Relaxed structures from a DFT study of SiH3(NMe2) adsorbed on 4H-SiC(000-1), with one H on each top C atom

They can include metastable forms and reference structures, such as a clean host or a free molecule. Learned potentials proposed many of the starting structures, and made any amorphous part.

A slab (C50H33NSi49), relaxed in r2SCAN+rVV10 with the first 36 atoms held:
133
Lattice="10.6518 0 0 -5.3259 9.2248 0 0 0 32" pbc="T T F"
H 0 0 5
H 5.326 0 5
H 2.663 1.537 5
H 7.989 1.537 5
H 0 3.075 5
H 5.326 3.075 5
H -2.663 4.612 5
H 2.663 4.612 5
H 0 6.15 5
H 5.326 6.15 5
H -2.663 7.687 5
H 2.663 7.687 5
Si 0 0 6.491
Si 5.326 0 6.491
Si 2.663 1.537 6.491
Si 7.989 1.537 6.491
Si 0 3.075 6.491
Si 5.326 3.075 6.491
Si -2.663 4.612 6.491
Si 2.663 4.612 6.491
Si 0 6.15 6.491
Si 5.326 6.15 6.491
Si -2.663 7.687 6.491
Si 2.663 7.687 6.491
C 3.551 0 7.114
C 8.877 0 7.114
C 0.888 1.537 7.114
C 6.213 1.537 7.114
C -1.775 3.075 7.114
C 3.551 3.075 7.114
C 0.888 4.612 7.114
C 6.213 4.612 7.114
C -1.775 6.15 7.114
C 3.551 6.15 7.114
C -4.438 7.687 7.114
C 0.888 7.687 7.114
Si 3.551 0 9.005
Si 8.877 0 9.005
Si 0.888 1.537 9.005
Si 6.214 1.537 9.005
Si -1.775 3.075 9.005
Si 3.551 3.075 9.005
Si 0.888 4.612 9.005
Si 6.214 4.612 9.005
Si -1.775 6.15 9.005
Si 3.551 6.15 9.005
Si -4.438 7.687 9.005
Si 0.888 7.687 9.005
C 0 0 9.64
C 5.326 0 9.639
C 2.663 1.538 9.639
C 7.989 1.538 9.639
C 0 3.075 9.639
C 5.326 3.075 9.64
C -2.663 4.612 9.639
C 2.663 4.612 9.639
C 0 6.149 9.639
C 5.326 6.15 9.64
C -2.663 7.687 9.639
C 2.663 7.687 9.639
Si 0.001 0 11.523
Si 5.326 0 11.522
Si 2.663 1.537 11.523
Si 7.989 1.537 11.523
Si 0 3.075 11.523
Si 5.326 3.075 11.523
Si -2.663 4.612 11.523
Si 2.663 4.612 11.523
Si 5.326 6.15 11.523
Si 0 6.15 11.522
Si -2.663 7.688 11.522
Si 2.663 7.688 11.523
C 1.775 0 12.153
C 7.102 0 12.153
C -0.887 1.538 12.154
C 4.438 1.538 12.153
C 1.775 3.075 12.153
C 7.101 3.075 12.154
C -0.888 4.612 12.153
C 4.438 4.612 12.154
C -3.551 6.149 12.153
C 1.776 6.15 12.153
C -0.888 7.687 12.151
C 4.439 7.687 12.153
Si 1.776 -0.001 14.044
Si 7.101 0 14.043
Si -0.887 1.537 14.045
Si 4.439 1.537 14.044
Si 1.776 3.075 14.043
Si 7.101 3.075 14.044
Si -0.888 4.613 14.043
Si 4.439 4.612 14.045
Si -3.55 6.151 14.044
Si 1.776 6.15 14.043
Si -0.888 7.688 14.042
Si 4.439 7.688 14.044
C 0.001 0 14.642
C 5.327 0 14.637
C 2.663 1.538 14.639
C 7.989 1.537 14.642
C 0 3.075 14.641
C 5.326 3.075 14.642
C -2.663 4.612 14.641
C 2.663 4.613 14.641
C 5.327 6.15 14.642
C 0 6.15 14.634
C -2.662 7.687 14.637
C 2.664 7.688 14.641
H 0.003 -0.001 15.743
H 2.661 1.541 15.739
H 7.988 1.537 15.743
H 0.002 3.075 15.743
H 5.325 3.072 15.743
H 2.663 4.611 15.743
H 7.987 4.612 15.742
H -0.007 6.163 15.734
H 5.327 6.151 15.743
H -2.648 7.687 15.737
H 2.666 7.689 15.742
H -0.008 9.212 15.737
H -1.114 5.672 17.613
H 0.989 6.904 17.596
H 4.335 1.076 17.794
H -3.106 9.063 17.808
H -2.612 6.509 18.029
N -0.895 7.716 18.035
H 0.996 8.624 17.999
C 0.54 7.663 18.247
C -1.548 6.439 18.264
Si -1.745 9.169 18.391
H -1.447 6.09 19.303
H 0.808 7.413 19.285
H 3.423 0.231 19.851

A slab (C50H33NSi49), relaxed in r2SCAN+rVV10 with the first 36 atoms held:
133
Lattice="10.6518 0 0 -5.3259 9.2248 0 0 0 32" pbc="T T F"
H 0 0 5
H 5.326 0 5
H 2.663 1.537 5
H 7.989 1.537 5
H 0 3.075 5
H 5.326 3.075 5
H -2.663 4.612 5
H 2.663 4.612 5
H 0 6.15 5
H 5.326 6.15 5
H -2.663 7.687 5
H 2.663 7.687 5
Si 0 0 6.491
Si 5.326 0 6.491
Si 2.663 1.537 6.491
Si 7.989 1.537 6.491
Si 0 3.075 6.491
Si 5.326 3.075 6.491
Si -2.663 4.612 6.491
Si 2.663 4.612 6.491
Si 0 6.15 6.491
Si 5.326 6.15 6.491
Si -2.663 7.687 6.491
Si 2.663 7.687 6.491
C 3.551 0 7.114
C 8.877 0 7.114
C 0.888 1.537 7.114
C 6.213 1.537 7.114
C -1.775 3.075 7.114
C 3.551 3.075 7.114
C 0.888 4.612 7.114
C 6.213 4.612 7.114
C -1.775 6.15 7.114
C 3.551 6.15 7.114
C -4.438 7.687 7.114
C 0.888 7.687 7.114
Si 3.551 0 9.005
Si 8.877 0 9.005
Si 0.888 1.537 9.005
Si 6.214 1.537 9.005
Si -1.775 3.075 9.005
Si 3.551 3.075 9.005
Si 0.888 4.612 9.005
Si 6.214 4.612 9.005
Si -1.775 6.15 9.005
Si 3.551 6.15 9.005
Si -4.438 7.687 9.005
Si 0.888 7.687 9.005
C 0 0 9.64
C 5.326 0 9.639
C 2.663 1.538 9.639
C 7.989 1.538 9.639
C 0 3.075 9.639
C 5.326 3.075 9.639
C -2.663 4.613 9.639
C 2.663 4.612 9.639
C 0 6.15 9.639
C 5.326 6.15 9.64
C -2.663 7.687 9.639
C 2.663 7.687 9.639
Si 0 0 11.523
Si 5.326 0 11.522
Si 2.663 1.538 11.522
Si 7.989 1.538 11.522
Si 0.001 3.075 11.523
Si 5.326 3.075 11.522
Si -2.663 4.612 11.523
Si 2.663 4.612 11.523
Si 0 6.15 11.523
Si 5.326 6.15 11.523
Si -2.663 7.687 11.523
Si 2.663 7.688 11.523
C 1.776 0 12.153
C 7.102 0 12.153
C -0.887 1.538 12.153
C 4.439 1.538 12.151
C 1.775 3.075 12.153
C 7.102 3.075 12.153
C -0.887 4.612 12.154
C 4.439 4.613 12.153
C -3.55 6.15 12.154
C 1.775 6.15 12.153
C -0.888 7.687 12.153
C 4.439 7.687 12.154
Si 1.776 0.001 14.044
Si 7.102 0 14.043
Si -0.887 1.538 14.044
Si 4.438 1.539 14.042
Si 1.776 3.075 14.045
Si 7.101 3.075 14.043
Si -0.887 4.612 14.045
Si 4.439 4.612 14.044
Si -3.551 6.15 14.044
Si 1.776 6.15 14.043
Si -0.887 7.688 14.043
Si 4.439 7.687 14.045
C 0.001 0 14.642
C 5.326 0.001 14.635
C 2.664 1.537 14.637
C 7.99 1.538 14.64
C 0.001 3.075 14.642
C 5.327 3.075 14.637
C -2.663 4.612 14.642
C 2.663 4.613 14.639
C 5.326 6.15 14.642
C 0 6.151 14.641
C -2.663 7.688 14.641
C 2.663 7.688 14.641
H 0.001 0.001 15.743
H 5.319 0.013 15.734
H 2.678 1.538 15.738
H 7.992 1.54 15.741
H 0.003 3.074 15.743
H 5.318 3.062 15.737
H -2.664 4.612 15.743
H 2.661 4.616 15.739
H 0.002 6.15 15.743
H 5.325 6.147 15.743
H -2.664 7.687 15.742
H 2.663 7.686 15.743
H 6.339 0.789 17.591
H -1.085 8.768 17.627
H 2.234 2.924 17.816
H 4.341 4.173 17.79
N 4.452 1.59 18.039
H 6.337 2.509 17.992
H 2.741 0.375 18.051
C 5.889 1.546 18.244
C 3.808 0.311 18.278
Si 3.596 3.04 18.393
H 6.163 1.298 19.28
H -1.408 9.192 19.318
H 3.442 3.331 19.852
